crystal; system; method; remark; C_Q(²H) [MHz]; η_Q
non-crystalline In–Ga–Zn oxide with [In]:[Ga]:[Zn] = 1:2:1; "H atom (neighbours Zn at 1.67 Å (which has 3 O), Ga at 1.86 Å (4 O); nearest O at 2.47 and 2.63 Å) at interstitial H (charge -1; as H on metal; nearest metals Zn at 1.7 Å, Ga at 1.9 Å, Zn at 2.6 Å, Ga at 2.9 Å and In at 3.0 Å)"; DFT (r2SCAN); "such values missed their lab check, which had only other elements; a learned potential made the glass; usually not the lowest form at this charge; includes a lasting rearrangement of the glass"; 0.056; 0.23
non-crystalline In–Ga–Zn oxide with [In]:[Ga]:[Zn] = 1:1:2; "H atom (neighbours In at 1.85 Å (which has 4 O), Zn at 1.98 Å (4 O); nearest O at 2.62 and 2.64 Å) at an O vacancy holding one H (charge +1; as H on metal; the missing O was bonded to 1 In, 1 Ga and 2 Zn; nearest metals Zn at 1.6 Å, In at 2.0 Å, Ga at 2.5 Å, Zn at 3.1 Å and Zn at 3.3 Å)"; HSE06 on r2SCAN geometries; "such values missed their lab check, which had only other elements; a learned potential made the glass; includes a lasting rearrangement of the glass"; 0.034; 0.59
amorphous ternary oxide containing gallium and zinc in a mole ratio of 1 to 2; "H atom (neighbours Zn at 1.63 Å (which has 3 O), Zn at 1.69 Å (3 O); nearest O at 2.29 and 2.58 Å) at an O vacancy holding one H (charge -1; as H on metal; the missing O was bonded to 4 Zn; nearest metals Zn at 1.6 Å, Zn at 1.8 Å, Zn at 1.9 Å, Zn at 2.1 Å and Zn at 2.9 Å)"; HSE06 on r2SCAN geometries; "such values missed their lab check, which had only other elements; a learned potential made the glass; it may ionize in a larger cell; metals trap two of the electrons, and in HSE06 such forms are almost never as stable as charge +1"; -0.052; 0.76
amorphous In-Ga oxide (In:Ga = 1:1); "H atom (neighbours Ga at 1.60 Å (which has 3 O), In at 1.97 Å (5 O); nearest O at 2.50 and 2.67 Å) at an O vacancy holding two H (charge 0; as two H on metals; the missing O was bonded to 1 In and 2 Ga; nearest metals Ga at 1.8 Å, In at 2.1 Å, Ga at 2.9 Å, Ga at 3.0 Å and Ga at 3.3 Å)"; DFT (r2SCAN); "such values missed their lab check, which had only other elements; a learned potential made the glass; includes a lasting rearrangement of the glass"; 0.079; 0.26
amorphous ternary oxide containing gallium and zinc in a mole ratio of 5 to 1; "H atom (neighbours Ga at 1.57 Å (which has 3 O), Zn at 2.11 Å (4 O); nearest O at 2.51 and 2.59 Å) at an O vacancy holding two H (charge +2; as one H on metal and a hydroxyl; the missing O was bonded to 2 Ga and 2 Zn; nearest metals Ga at 1.8 Å, Zn at 2.2 Å, Ga at 2.3 Å, Zn at 2.5 Å and Ga at 3.2 Å)"; LAK on r2SCAN geometries; "such values missed their lab check, which had only other elements; a learned potential made the glass"; 0.071; 0.13
InGaZnO4 with an amorphous structure; "H atom (neighbours Zn at 1.63 Å (which has 3 O), Ga at 1.68 Å (4 O); nearest O at 2.49 and 2.50 Å) at an O vacancy holding two H (charge 0; as two H on metals; the missing O was bonded to 2 Ga and 1 Zn; nearest metals Ga at 1.9 Å, Zn at 2.1 Å, Ga at 2.5 Å, Ga at 3.1 Å and Zn at 3.4 Å)"; LAK on r2SCAN geometries; "such values missed their lab check, which had only other elements; a learned potential made the glass"; 0.082; 0.34
non-crystalline In–Ga–Zn oxide with [In]:[Ga]:[Zn] = 3:2:1; "H atom (neighbours Zn at 1.81 Å (which has 4 O), In at 1.89 Å (4 O); nearest O at 2.38 and 2.52 Å) at interstitial H (charge -1; as H on metal; nearest metals Zn at 1.8 Å, In at 1.9 Å, Ga at 2.9 Å, Zn at 3.1 Å and In at 3.1 Å)"; HSE06 on r2SCAN geometries; "such values missed their lab check, which had only other elements; a learned potential made the glass; usually not the lowest form at this charge"; 0.065; 0.01
amorphous In-Ga-Zn oxide (In:Ga:Zn = 10:1:1); "H atom (of a hydroxyl; nearest O at 0.972 and 2.59 Å; its O has Zn at 2.06 Å (which has 4 O), In at 2.24 Å (6 O), In at 2.30 Å (6 O)) at interstitial H (charge -1; as a hydroxyl; nearest metals Zn at 2.5 Å, In at 2.6 Å, In at 2.7 Å, In at 3.4 Å and In at 3.6 Å)"; DFT (r2SCAN); "such values missed their lab check, which had only other elements; a learned potential made the glass; it may ionize in a larger cell; metals trap two of the electrons, and in HSE06 such forms are almost never as stable as charge +1; includes a lasting rearrangement of the glass"; 0.286; 0.02
non-crystalline In–Ga–Zn oxide with [In]:[Ga]:[Zn] = 5:1:6; "H atom (neighbours In at 1.86 Å (which has 5 O), Zn at 1.87 Å (4 O); nearest O at 2.33 and 2.53 Å) at interstitial H (charge -1; as H on metal; nearest metals In at 1.9 Å, Zn at 1.9 Å, Zn at 2.4 Å, In at 2.5 Å and Ga at 3.2 Å)"; HSE06 on r2SCAN geometries; "such values missed their lab check, which had only other elements; a learned potential made the glass; usually not the lowest form at this charge"; 0.053; 0.18
non-crystalline In–Ga–Zn oxide with [In]:[Ga]:[Zn] = 2:1:1; "H atom (neighbours Ga at 1.56 Å (which has 3 O), Zn at 1.88 Å (3 O); nearest O at 2.67 and 2.69 Å; H at 2.16 Å) at an O vacancy holding two H (charge 0; as two H on metals; the missing O was bonded to 2 Ga and 1 Zn; nearest metals Ga at 1.9 Å, Zn at 1.9 Å, Ga at 2.2 Å, Ga at 2.8 Å and In at 3.6 Å)"; DFT (r2SCAN); "such values missed their lab check, which had only other elements; a learned potential made the glass; includes a lasting rearrangement of the glass"; 0.079; 0.28
non-crystalline In–Ga–Zn oxide with [In]:[Ga]:[Zn] = 1:1:4; "H atom (neighbours Ga at 1.53 Å (which has 3 O); nearest O at 2.46 and 2.48 Å) at interstitial H (charge -1; as H on metal; nearest metals Ga at 1.5 Å, Ga at 2.3 Å, Zn at 2.5 Å, Zn at 3.0 Å and Ga at 3.1 Å)"; HSE06 on r2SCAN geometries; "such values missed their lab check, which had only other elements; a learned potential made the glass; usually not the lowest form at this charge"; 0.084; 0.06
non-crystalline In–Ga–Zn oxide with [In]:[Ga]:[Zn] = 1:3:6; "H atom (neighbours Ga at 1.60 Å (which has 3 O), Zn at 1.91 Å (3 O); nearest O at 2.45 and 2.60 Å) at interstitial H (charge -1; as H on metal; nearest metals Ga at 1.6 Å, Zn at 1.9 Å, Zn at 2.6 Å, Ga at 2.7 Å and Ga at 3.1 Å)"; DFT (r2SCAN); "such values missed their lab check, which had only other elements; a learned potential made the glass; usually not the lowest form at this charge"; 0.074; 0.05
amorphous ternary oxide containing indium and zinc in a mole ratio of 1 to 3; "H atom (neighbours Zn at 1.72 Å (which has 3 O), Zn at 1.83 Å (4 O); nearest O at 2.46 and 2.48 Å) at interstitial H (charge -1; as H on metal; nearest metals Zn at 1.7 Å, Zn at 1.8 Å, Zn at 2.5 Å, Zn at 2.6 Å and Zn at 3.0 Å)"; LAK on r2SCAN geometries; "such values missed their lab check, which had only other elements; a learned potential made the glass; usually not the lowest form at this charge; includes a lasting rearrangement of the glass; the sign means little, as η is near 1"; -0.027; 0.89
non-crystalline In–Ga–Zn oxide with [In]:[Ga]:[Zn] = 5:1:3; "H atom (neighbours In at 1.89 Å (which has 5 O), In at 2.16 Å (5 O); nearest O at 2.76 and 2.83 Å; H at 1.79 Å) at an O vacancy holding two H (charge +2; as one H on metal and a hydroxyl; the missing O was bonded to 3 In and 1 Zn; nearest metals In at 2.0 Å, In at 2.5 Å, In at 2.6 Å, Zn at 2.6 Å and In at 3.6 Å)"; HSE06 on r2SCAN geometries; "such values missed their lab check, which had only other elements; a learned potential made the glass"; 0.045; 0.18
amorphous Ga-Zn oxide (Ga:Zn = 1:5); "H atom (of a hydroxyl; nearest O at 0.985 and 1.79 Å; its O has Ga at 1.92 Å (which has 4 O), Zn at 2.01 Å (4 O)) at interstitial H (charge -1; as a hydroxyl; nearest metals Ga at 2.4 Å, Zn at 2.5 Å, Zn at 2.5 Å, Zn at 2.6 Å and Zn at 3.0 Å)"; LAK on r2SCAN geometries; "such values missed their lab check, which had only other elements; a learned potential made the glass; it may ionize in a larger cell; metals trap two of the electrons, and in HSE06 such forms are almost never as stable as charge +1; includes a lasting rearrangement of the glass"; 0.228; 0.03
amorphous In-Ga-Zn oxide (In:Ga:Zn = 1:3:2); "H atom (neighbours Ga at 1.57 Å (which has 3 O), Zn at 1.82 Å (4 O); nearest O at 2.43 and 2.71 Å) at an O vacancy holding two H (charge +2; as one H on metal and a hydroxyl; the missing O was bonded to 2 Ga and 1 Zn; nearest metals Ga at 1.7 Å, Zn at 1.9 Å, Ga at 2.5 Å, Ga at 3.1 Å and In at 3.5 Å)"; LAK on r2SCAN geometries; "such values missed their lab check, which had only other elements; a learned potential made the glass"; 0.108; 0.04
amorphous In-Ga-Zn oxide (In:Ga:Zn = 1:4:1); "H atom (of a hydroxyl; nearest O at 1.020 and 1.55 Å; its O has Ga at 1.85 Å (which has 4 O), In at 2.11 Å (5 O)) at interstitial H (charge +1; as a hydroxyl; nearest metals In at 2.4 Å, Ga at 2.5 Å, Ga at 2.6 Å, Ga at 2.8 Å and Ga at 3.0 Å)"; LAK on r2SCAN geometries; "such values missed their lab check, which had only other elements; a learned potential made the glass"; 0.146; 0.17
amorphous In-Ga-Zn oxide (In:Ga:Zn = 4:2:3); "H atom (neighbours Ga at 1.58 Å (which has 3 O), Zn at 1.94 Å (3 O); nearest O at 2.59 and 2.81 Å) at an O vacancy holding two H (charge +2; as one H on metal and a hydroxyl; the missing O was bonded to 1 In, 1 Ga and 2 Zn; nearest metals Ga at 1.8 Å, Zn at 2.1 Å, In at 2.5 Å, Zn at 2.9 Å and Zn at 3.5 Å)"; LAK on r2SCAN geometries; "such values missed their lab check, which had only other elements; a learned potential made the glass"; 0.076; 0.28
Ga2O3 with an amorphous structure; "H atom (of a hydroxyl; nearest O at 0.969 and 2.17 Å; its O has Ga at 1.90 Å (which has 5 O), Ga at 2.01 Å (6 O)) at interstitial H (charge +1; as a hydroxyl; nearest metals Ga at 2.3 Å, Ga at 2.6 Å, Ga at 2.7 Å, Ga at 2.8 Å and Ga at 2.9 Å)"; HSE06 on r2SCAN geometries; "such values missed their lab check, which had only other elements; a learned potential made the glass; includes a lasting rearrangement of the glass"; 0.285; 0.05
amorphous ternary oxide containing indium and gallium in a mole ratio of 3 to 1; "H atom (neighbours Ga at 1.67 Å (which has 4 O), In at 2.01 Å (5 O); nearest O at 2.71 and 2.74 Å) at an O vacancy holding one H (charge -1; as H on metal; the missing O was bonded to 3 In and 1 Ga; nearest metals In at 2.0 Å, Ga at 2.1 Å, In at 2.5 Å, In at 3.3 Å and In at 3.6 Å)"; LAK on r2SCAN geometries; "such values missed their lab check, which had only other elements; a learned potential made the glass; it may ionize in a larger cell; metals trap two of the electrons, and in HSE06 such forms are almost never as stable as charge +1; includes a lasting rearrangement of the glass"; 0.073; 0.08
amorphous ternary oxide containing gallium and zinc in a mole ratio of 1 to 1; "H atom (of a hydroxyl; nearest O at 0.976 and 2.13 Å; its O has Ga at 1.90 Å (which has 3 O), Ga at 2.02 Å (5 O)) at an O vacancy holding two H (charge +2; as one H on metal and a hydroxyl; the missing O was bonded to 2 Ga and 2 Zn; nearest metals Ga at 1.8 Å, Zn at 2.6 Å, Zn at 2.9 Å, Ga at 3.0 Å and Zn at 3.1 Å)"; DFT (r2SCAN); "such values missed their lab check, which had only other elements; a learned potential made the glass"; 0.265; 0.11
amorphous ternary oxide containing indium and zinc in a mole ratio of 1 to 5; "H atom (of a hydroxyl; nearest O at 0.977 and 2.88 Å; its O has Zn at 2.01 Å (which has 4 O), Zn at 2.03 Å (4 O), Zn at 2.10 Å (4 O)) at interstitial H (charge -1; as a hydroxyl; nearest metals In at 2.3 Å, Zn at 2.4 Å, Zn at 2.5 Å, Zn at 2.5 Å and Zn at 2.6 Å)"; HSE06 on r2SCAN geometries; "such values missed their lab check, which had only other elements; a learned potential made the glass; metals trap two of the electrons, and in HSE06 such forms are almost never as stable as charge +1"; 0.264; 0.04
amorphous In-Ga-Zn oxide (In:Ga:Zn = 2:2:1); "H atom (of a hydroxyl; nearest O at 0.995 and 1.62 Å; its O has Zn at 1.91 Å (which has 4 O), Ga at 1.98 Å (5 O), Zn at 2.46 Å (5 O)) at interstitial H (charge -1; as a hydroxyl; nearest metals Zn at 2.3 Å, Zn at 2.4 Å, Ga at 2.7 Å, Zn at 2.7 Å and Ga at 2.7 Å)"; LAK on r2SCAN geometries; "such values missed their lab check, which had only other elements; a learned potential made the glass; the structure isn't a minimum in HSE06; metals trap two of the electrons, and in HSE06 such forms are almost never as stable as charge +1"; 0.193; 0.07
non-crystalline In–Ga–Zn oxide with [In]:[Ga]:[Zn] = 4:1:1; "H atom (neighbours Ga at 1.72 Å (which has 4 O), In at 2.13 Å (5 O); nearest O at 2.44 and 2.61 Å) at an O vacancy holding two H (charge 0; as two H on metals; the missing O was bonded to 2 In, 1 Ga and 1 Zn; nearest metals Ga at 2.0 Å, In at 2.4 Å, Zn at 2.4 Å, In at 2.5 Å and In at 3.2 Å)"; LAK on r2SCAN geometries; "such values missed their lab check, which had only other elements; a learned potential made the glass"; 0.036; 0.77
non-crystalline In–Ga–Zn oxide with [In]:[Ga]:[Zn] = 2:1:2; "H atom (neighbours Zn at 1.61 Å (which has 3 O), In at 2.17 Å (5 O); nearest O at 2.56 and 2.88 Å) at an O vacancy holding two H (charge +2; as one H on metal and a hydroxyl; the missing O was bonded to 2 In, 1 Ga and 1 Zn; nearest metals Zn at 1.9 Å, In at 2.2 Å, Ga at 2.4 Å, In at 2.6 Å and Zn at 3.2 Å)"; DFT (r2SCAN); "such values missed their lab check, which had only other elements; a learned potential made the glass"; 0.063; 0.10
amorphous In-Zn oxide (In:Zn = 1:1); "H atom (neighbours Zn at 1.75 Å (which has 3 O), Zn at 1.82 Å (4 O), Zn at 2.17 Å (4 O); nearest O at 2.74 and 2.79 Å) at an O vacancy holding one H (charge +1; as H on metal; the missing O was bonded to 1 In and 3 Zn; nearest metals Zn at 1.9 Å, Zn at 2.0 Å, Zn at 2.2 Å, In at 2.4 Å and Zn at 3.0 Å)"; HSE06 on r2SCAN geometries; "such values missed their lab check, which had only other elements; a learned potential made the glass; the sign means little, as η is near 1"; 0.027; 0.90
amorphous In-Ga-Zn oxide (In:Ga:Zn = 3:1:1); "H atom (neighbours In at 1.82 Å (which has 4 O), In at 1.99 Å (4 O); nearest O at 2.48 and 2.71 Å) at an O vacancy holding one H (charge +1; as H on metal; the missing O was bonded to 3 In; nearest metals In at 2.1 Å, In at 2.1 Å, In at 2.1 Å, Ga at 3.5 Å and In at 3.8 Å)"; HSE06 on r2SCAN geometries; "such values missed their lab check, which had only other elements; a learned potential made the glass"; 0.066; 0.13
non-crystalline In–Ga–Zn oxide with [In]:[Ga]:[Zn] = 3:1:2; "H atom (neighbours Zn at 1.82 Å (which has 4 O), In at 1.90 Å (5 O); nearest O at 2.40 and 2.43 Å) at interstitial H (charge -1; as H on metal; nearest metals Zn at 1.8 Å, In at 1.9 Å, In at 2.8 Å, Zn at 3.1 Å and Ga at 3.3 Å)"; DFT (r2SCAN); "such values missed their lab check, which had only other elements; a learned potential made the glass; usually not the lowest form at this charge"; -0.026; 0.81
amorphous ternary oxide containing indium and zinc in a mole ratio of 1 to 2; "H atom (neighbours Zn at 1.60 Å (which has 3 O), Zn at 1.69 Å (3 O); nearest O at 2.65 and 2.76 Å) at an O vacancy holding one H (charge -1; as H on metal; the missing O was bonded to 1 In and 3 Zn; nearest metals In at 1.9 Å, Zn at 1.9 Å, Zn at 2.3 Å, Zn at 2.4 Å and Zn at 3.6 Å)"; DFT (r2SCAN); "such values missed their lab check, which had only other elements; a learned potential made the glass; it may ionize in a larger cell; metals trap two of the electrons, and in HSE06 such forms are almost never as stable as charge +1"; 0.057; 0.77
In2O3 with an amorphous structure; "H atom (neighbours In at 1.98 Å (which has 5 O), In at 2.18 Å (5 O); nearest O at 2.75 and 2.85 Å) at an O vacancy holding one H (charge +1; as H on metal; the missing O was bonded to 3 In; nearest metals In at 2.0 Å, In at 2.2 Å, In at 2.5 Å, In at 3.2 Å and In at 3.7 Å)"; LAK on r2SCAN geometries; "such values missed their lab check, which had only other elements; a learned potential made the glass"; 0.028; 0.85